| formula | symmetry | case | theory | energy of substitution [eV] |
|---|---|---|---|---|
| triclinic InHS | P-1 | sulfur-site arsenic (AsS), site fraction 1/8 | r2SCAN+D4 | 2.15 |
| Zn2SnGeAs4 | I-4 | Pb substituting for Sn, 1 in 5 | r2SCAN | 0.59 |